{"formula": "CaPr₂S₃", "sg": "P-3m1", "xc": "HSE03", "net magnetic moment [μB/atom]": 0.7}